First-principles data

With PBEsol on HSE06 geometries, we obtain for the Ga(Zr)-V(O) complex in m-zirconia (charge +2, spin 1/2, on the O site with 3 Zr at a mean 2.09 Å, about C1 symmetry, nucleus: Zr with 7 O at 2.04 to 2.30 Å, 4.47 Å from the atom with the most spin) (remark: the isotropic part lacks core polarization) an axial ⁹¹Zr hyperfine coupling b (A∥ = a + 2b) of -1.34 MHz.
Calculations on the Al(Zr)-V(O) complex in HZO (space group Pc) (polar orthorhombic phase, Hf and Zr in alternate (001) planes, charge 0, spin 1/2, on the O site with 2 Hf and 2 Zr at a mean 2.19 Å, about C1 symmetry, nucleus: Zr with 6 O at 2.04 to 2.24 Å, with the most spin) with r2SCAN on HSE06 geometries (remark: hardly checked against measurements for such a metal; the orbital term is left out, and may be large; the isotropic part lacks core polarization; in a test radical the isotropic part was over 25% off the all-electron value) yield an axial ⁹¹Zr hyperfine coupling b (A∥ = a + 2b) of -12.5 MHz.
Calculations on the Hf(Al)-Zr(Al) complex in α-alumina (space group R3̄c) (charge -1, spin 1/2, about C1 symmetry, nucleus: Zr with 6 O at 2.08 to 2.23 Å, part of the defect and with the most spin) with DD-PBE0 on HSE06 geometries (remark: hardly checked against measurements for such a metal; the orbital term is left out, and may be large; the isotropic part lacks core polarization) yield an axial ⁹¹Zr hyperfine coupling b (A∥ = a + 2b) of 12.3 MHz.